Crystal	Space group	Theory	Result
TiRuRhZn	F-43m	r²SCAN	ε″ (interband, 3 eV) 32; ε″ (interband, 5 eV) 9.0
Mg3Ir8B6	Fmmm	r²SCAN	mean imaginary dielectric constant ε₂ due to interband transitions at wavelengths of 800 to 2500 nm 27